Within PBE, the (010) surface of Ga4PAs2Sb (Cm) (8.2 Å film) is found to have an average nearest-neighbour interatomic distance of 2.447 angstrom, a slab thickness d between the centres of the outermost atoms of 7.101 angstrom and a shortest interatomic distance d<sub>min</sub> of 2.349 angstrom.
Within PBEsol, Cl on the C site (site 3 of 3) in Hf<sub>3</sub>ZrC<sub>3</sub>N (R3m, rhombohedral) (1 in 12) is found to have a substitution energy of 1.80 eV.
Se on the S site in roquesite (copper indium disulfide) (1 in 16) was studied in SevenNet-l3i5 (machine-learned potential), where its substitution energy equals 0.12 eV.
Within PBE+D3(BJ), a (11-20) film of ZnSe (about 8 Å thick) is found to have an electron affinity χ of 3.76 eV.
Within PBEsol, the (010) surface of W2Mo (Fmmm) (8.9 Å film) is found to have an electronic density of states near the Fermi level (within about 0.2 eV) of 0.840 states/eV per atom.
The (110) surface plane of Ba<sub>3</sub>Sr intermetallic (Fm-3m, cubic) (10.3 Å film) was studied in rSCAN (remark: doubtful: it includes the strain energy of another functional's geometry), where its surface energy σ equals 0.34 J m-2.
The (11-20) surface plane of Al<sub>5</sub>P<sub>3</sub>As<sub>2</sub> (R3m, rhombohedral) (5.9 Å film) was studied in HSEsol (remark: doubtful: the step to a band edge, which was taken from another method's bands, may not hold here), where its theoretical lowest direct bandgap equals 0.915 eV.
InGaN2 (Cm) was studied in PET-OMAD-S (machine-learned potential), where its polycrystalline shear modulus in the Voigt-Reuss-Hill approximation equals 70.78 GPa, its Young's modulus (Voigt–Reuss–Hill average) equals 183.7 GPa, its Poisson's ratio (Voigt–Reuss–Hill average) equals 0.297, its Vickers hardness H<sub>V</sub> from an empirical formula equals 10.69 GPa, its longitudinal sound speed in the polycrystalline material equals 6.097 km/s and its transverse sound velocity v<sub>t</sub> of the polycrystalline aggregate equals 3.274 km/s.
The (110) surface of ZrPtGe (F-43m) (10.8 Å film) was studied in PBEsol, where its average nearest-neighbour interatomic distance equals 2.589 angstrom, its slab thickness d between the centres of the outermost atoms equals 8.712 angstrom and its shortest interatomic distance d<sub>min</sub> equals 2.516 angstrom.
Within WC, the tin silicide Sn<sub>3</sub>Si<sub>5</sub> (Amm2, orthorhombic) is found to have a theoretical band gap E<sub>g</sub> of 0.00 eV.
A freestanding sheet of WSeTe (P6<sub>3</sub>mc, hexagonal) (3 layers) was studied in PBE+rVV10L, where its theoretical band gap E<sub>g</sub> equals 0.28 eV.
The (11-20) surface plane of zirconium molybdenum nitride ZrMoN<sub>2</sub> (P-6m2, hexagonal) (6.0 Å film) was studied in PET-OMat-S (machine-learned potential), where its surface energy σ equals 1.18 J m-2.